ordered FeGa<sub>0.2</sub>Al<sub>0.8</sub> (space group P4/mmm), (110)-oriented surface, film thickness 6.0 Å; DFT-HSE06; magnetic moment 1.26 μB/atom
UPdIn (space group P-62m); HSE12; magnetic moment 0.76 μB/atom [expt.: saturation moment per atom = 0.05 μB (Fe2P type, polycrystal, 4.2 K, spontaneous moment)]
CoPd<sub>4</sub>Al<sub>5</sub> (space group P4/mmm), (101)-oriented surface, film thickness 11.6 Å; DFT-HSE06; magnetic moment 0.13 μB/atom
Ru<sub>2</sub>CoAl<sub>3</sub> (space group P4/nmm), (100)-oriented surface, film thickness 6.2 Å; DFT-PBEsol; magnetic moment 0.13 μB/atom
NaTmS2 (space group R-3m), (11-20) surface, 3.9 Å film; DFT-r2SCAN; magnetic moment 0.50 μB/atom
Mn<sub>3</sub>Zn<sub>2</sub>Ga<sub>2</sub> (space group C2/m), (100)-oriented surface, film thickness 13.4 Å; DFT-HSE06; magnetic moment 1.51 μB/atom
Cs4RhO4 (space group C2/m), (010) surface, 9.9 Å film; r2SCAN+D3(BJ)-ATM; magnetic moment 0.33 μB/atom
CrCoTe2Br2 (space group P-1); HISS; magnetic moment 0.50 μB/atom
TiMnIrSn (space group F-43m), (110)-oriented surface, film thickness 6.5 Å; r2SCAN+rVV10 (remark: doubtful); magnetic moment 0.95 μB/atom
Co3SiGe2 (space group P-3m1); DFT-r2SCAN; magnetic moment 0.46 μB/atom
CrAl<sub>3</sub> (space group P6<sub>3</sub>/mmc), (0001)-oriented surface, film thickness 9.1 Å; PBEsol+SOC; magnetic moment 0.44 μB/atom
MnIr<sub>4</sub> (space group I4/m), (110)-oriented surface, film thickness 4.2 Å; DFT-r2SCAN (remark: not the ground state); magnetic moment 0.80 μB/atom